{"compound": "hydroxylated α-Al2O3(0001), with 15.3 bridging OH per nm²", "system": "band of the antisymmetric Mo-F stretch of F bonded to Mo (mixed with the skeletal bend at Al bonded to six O; one mode per cell) at the reacting site after the step O-H* + O-MoF5* → (O)2MoF4* + HF (earlier: MoF6 binds at O-H and loses F as HF), 1.4 nm² cell", "method": "rev-vdW-DF2", "remark": "such values missed their lab check in r2SCAN+rVV10; the product may have lower forms; less sure, as it couples to atoms that were held", "vibrational frequency in the harmonic approximation [cm^-1]": 438}
{"compound": "OH-terminated α-cristobalite SiO2(101) with 4.9 single Si-OH groups per nm²", "system": "band of the rock of CH3 bonded to O (6 modes per cell) at the reacting site after the step O-H* + Hf(OMe)4 → O-Hf(OMe)3* + MeOH, 1.6 nm² cell", "method": "rev-vdW-DF2", "remark": "such values missed their lab check in r2SCAN+rVV10; the product may have lower forms", "intensity-weighted band centre (harmonic) [cm^-1]": 1146}
{"compound": "monoclinic zirconium dioxide", "space_group": "No. 14", "system": "carbon substitutional on oxygen next to a hydrogen interstitial, charge +3, at a 3-fold site of O, C1 symmetry, local vibrational mode: the highest of 5, mainly a stretch of C-H", "method": "HSE06 at r2SCAN's lattice", "vibrational frequency in the harmonic approximation [cm^-1]": 3123}
{"compound": "4H-silicon carbide", "system": "carbon self-interstitial, 4H polytype, charge -2, C1 symmetry, local vibrational mode: the 2nd highest of 2", "method": "r²SCAN", "vibrational frequency in the harmonic approximation [cm^-1]": 1037, "harmonic vibrational wavenumber after ¹²C → ¹³C isotopic substitution of the defect's C [cm^-1]": 1025, "ω_harm (¹²C → ¹³C at one C 1.47 Å from defect C) [cm^-1]": 1020}
{"compound": "monoclinic hafnia", "system": "carbon substitutional on oxygen next to an indium substitutional on hafnium, charge 0, at a 3-fold site of O, C1 symmetry, local vibrational mode: the only one, mainly a stretch of O-C", "method": "RPBE at r2SCAN's lattice", "remark": "its lab check passed, but had no case like this", "vibrational frequency in the harmonic approximation [cm^-1]": 905}
{"compound": "H-saturated Si(100)-2×1 (two H per dimer, one on each Si)", "system": "band of the Si-H stretch of SiH bonded to three Si (4 modes per cell) at the reacting site before the step Si-H* + SiCl4 → Si-SiCl3* + HCl, 1.2 nm² cell", "method": "r2SCAN+rVV10", "intensity-weighted band centre (harmonic) [cm^-1]": 2158, "anharmonic wavenumber estimated from a Morse potential [cm^-1]": 2077, "harmonic freq. (deuterated, H → D) [cm^-1]": 1552}
{"compound": "β-Si3N4(0001) with 6.0 NH2/nm² and 6.0 NH/nm²", "system": "band of the rock of CH3 bonded to N (the highest in wavenumber of 4 such; 2 modes per cell) at the reacting site after the step N-H* + HfCp(NMe2)3 → N-Hf(C5H5)(NMe2)2* + HNMe2, 1.5 nm² cell", "method": "GGA-PBEsol", "remark": "such values missed their lab check in r2SCAN+rVV10; the product may have lower forms", "intensity-weighted band centre (harmonic) [cm^-1]": 1219}
{"compound": "Ge(110) covered with hydrogen except at the reacting site", "system": "band of the bend of SiH bonded to two Cl and Ge (the lower in wavenumber of 2 such; one mode per cell) at the reacting site after the step SiH2Cl2(g) → SiHCl2* + H* (at two bonded surface atoms (bare Ge and bare Ge)), 1.4 nm² cell", "method": "r2SCAN+rVV10", "remark": "the product may have lower forms", "vibrational frequency in the harmonic approximation [cm^-1]": 741, "harmonic freq. (deuterated, H → D) [cm^-1]": 558}
{"compound": "bixbyite indium(III) oxide", "space_group": "No. 206", "system": "carbon substitutional on oxygen next to a tungsten substitutional on indium, charge +1, C1 symmetry, local vibrational mode: the 2nd highest of 2, mostly of atoms other than the defect's C", "method": "PBEsol at r2SCAN's lattice", "remark": "its lab check passed, but had no case like this; may lie within the host's longitudinal optical band", "vibrational frequency in the harmonic approximation [cm^-1]": 648}
{"compound": "hydroxylated MgO(111), with 13.1 bridging OH per nm²", "system": "band of the rock of CH3 bonded to Si (the highest in wavenumber of 3 such; 3 modes per cell) at the reacting site after the step O-H* + SiMe3(NMe2) → O-SiMe3* + HNMe2, 0.9 nm² cell", "method": "r2SCAN+rVV10", "remark": "such values missed their lab check in r2SCAN+rVV10; the product may have lower forms", "intensity-weighted band centre (harmonic) [cm^-1]": 835, "harmonic freq. (deuterated, H → D) [cm^-1]": 709}
{"compound": "bare Ru(0001)", "system": "band of the C-C stretch of CH3 bonded to C (mixed with the skeletal bend at Ru bonded to C and 9 Ru; one mode per cell) at the reacting site before the step Et* + H* → C2H6 (earlier: C2H6 dissociates at a bond to H), 1.0 nm² cell", "method": "r2SCAN+rVV10", "remark": "such values missed their lab check in r2SCAN+rVV10", "vibrational frequency in the harmonic approximation [cm^-1]": 975}